Cd8O16Si3Sn [C222] / the study of doping limits (r²SCAN, against HSE06's band edges) / E_pin(p-type) − E_VBM: 1.41 eV / n-type doping limit below the CBM: -1.05 eV